Simulation summary

| compound | symmetry | case | theory | result | lab value |
|---|---|---|---|---|---|
| LaRuRhP2 | I-4m2 | - | DFT (r2SCAN) | density of states N(E) averaged over approximately EF ± 0.2 eV 0.374 states/eV per atom; Drude plasma energy ħω_p averaged over directions 3.933 eV; unscreened plasma energy in the basal plane 3.827 eV; intraband plasma energy for polarisation parallel to the c axis 4.136 eV; direction-averaged ρλ 18.34 10⁻¹⁶ Ω m²; resistivity–mean free path product in the basal plane 20.27 10⁻¹⁶ Ω m² | - |
| La2PdSi | Amm2 | - | DFT (PBEsol) | density of states N(E) averaged over approximately EF ± 0.2 eV 0.799 states/eV per atom; Fermi velocity averaged over the Fermi surface 2.285 10⁵ m/s; G_Hill 19.51 GPa; E_Hill 53.12 GPa; Drude plasma energy ħω_p averaged over directions 2.043 eV; direction-averaged ρλ 30.99 10⁻¹⁶ Ω m² | - |
| In2BiSbSe4 | P2/m | (001) biaxial strain, ε = +1.6% | DFT (PBEsol) | cell volume per atom 27.0 Å³ per atom | - |
| SrCa2O3 | Immm | - | AK13 | electron effective mass m* 0.82 m_e | - |
| TiBiS2 | P-6m2 | +5.4% shear strain between [11-20] and [0001] | DFT-LDA | magnetic moment 0.00 μ_B/atom | - |
| Ti2VWN2 | P4mm | - | DFT-LDA | formation energy per atom -0.79 eV atom⁻¹ | - |
| Ca3In2Ga | Cmmm | - | rev-vdW-DF2 | cell volume per atom 27.0 Å³ per atom | - |
| PtS | P42/mmc | at 3 GPa | hybrid DFT (HSE06) | computed minimum direct band gap 1.829 eV | PtS (P42/mmc) at ambient pressure: optical gap 0.8 eV (300 K, direct) |